Calculations on the (10$\bar{1}$0) facet of trigonal InGa$_5$P$_3$As$_3$ in P31m, trigonal (18.1 Å thick) with DFT (PBE) yield an average nearest-neighbor distance of 2.417 Å, a geometric slab thickness excluding atomic radii of 17.04 Å and a minimum interatomic distance of 2.328 Å. With DFT (PBEsol), we obtain for the (110) facet of tetragonal Rb$_3$BrI$_2$ in P4/mmm, tetragonal (6.0 Å thick) an average nearest-neighbor distance of 3.553 Å, a geometric slab thickness excluding atomic radii of 3.205 Å and a minimum interatomic distance of 3.405 Å. With DFT (PBEsol), we obtain for the (100) surface of InAlN2 in Pmn21 (8.2 Å film) an average nearest-neighbor distance of 1.915 Å, a geometric slab thickness excluding atomic radii of 6.961 Å and a minimum interatomic distance of 1.790 Å. With PBE+D3(BJ), we obtain for a sheet of NbWS4 in Pm (1 layer) an average nearest-neighbor distance of 2.422 Å, an out-of-plane distance between the outermost atoms of 3.160 Å, an a-axis length of 3.241 Å and a b lattice parameter of 5.626 Å. With DFT (PBE), we obtain for the (10$\bar{1}$0) facet of trigonal TiCrSe$_2$ in P$\bar{3}$m1, trigonal (12.7 Å thick) an average nearest-neighbor distance of 2.563 Å, a geometric slab thickness excluding atomic radii of 11.74 Å and a minimum interatomic distance of 2.475 Å. With r2SCAN+D3(BJ), we obtain for a sheet of Hf2ZrSSe5 in Cm (1 layer) an average nearest-neighbor distance of 2.622 Å, an out-of-plane distance between the outermost atoms of 3.168 Å, an a-axis length of 3.748 Å and a b lattice parameter of 19.45 Å. With DFT (PBEsol), we obtain for the (010) facet of monoclinic MgIn$_2$Sb in Cm, monoclinic (6.2 Å thick) an average nearest-neighbor distance of 2.913 Å, a geometric slab thickness excluding atomic radii of 4.619 Å and a minimum interatomic distance of 2.834 Å. With DFT (PBEsol), we obtain for the (101) facet of tetragonal platinous sulfide (12.1 Å thick) an average nearest-neighbor distance of 2.273 Å, a geometric slab thickness excluding atomic radii of 10.33 Å and a minimum interatomic distance of 2.227 Å. With DFT (PBE), we obtain for the (001) facet of wolframite nickel tungsten oxide (7.4 Å thick) an average nearest-neighbor distance of 1.860 Å, a geometric slab thickness excluding atomic radii of 6.733 Å and a minimum interatomic distance of 1.785 Å. Calculations on the (11$\bar{2}$0) facet of 9R-zinc monosulfide in R3m, rhombohedral (3.8 Å thick) with DFT (PBE) yield an average nearest-neighbor distance of 2.265 Å, a geometric slab thickness excluding atomic radii of 2.248 Å and a minimum interatomic distance of 2.263 Å. With DFT (PBEsol), we obtain for the (001) facet of orthorhombic CuTaS$_3$ in Pnma, orthorhombic (17.5 Å thick) an average nearest-neighbor distance of 2.266 Å, a geometric slab thickness excluding atomic radii of 15.49 Å and a minimum interatomic distance of 2.244 Å. With DFT (PBEsol), we obtain for the (100) facet of tetragonal strontium titanium trioxide in I4/mcm, tetragonal (5.5 Å thick) an average nearest-neighbor distance of 1.956 Å, a geometric slab thickness excluding atomic radii of 4.651 Å and a minimum interatomic distance of 1.768 Å.